PET-MAD-S 1.6 (machine-learned potential) gives B20 ruthenium monosilicide (remark: without LO-TO splitting) a maximum zone-center phonon frequency (no LO-TO splitting) of 405 cm^-1.
LDA gives Li2TaAsO6 (R-3) an average electron effective mass of 0.68 m_e.